At the r2SCAN level, the Cr_{i} defect in germanium-I (q = +1, spin state 2S = 5) shows an on-site force constant of Cr (in any direction) of 4.0 eV/Å².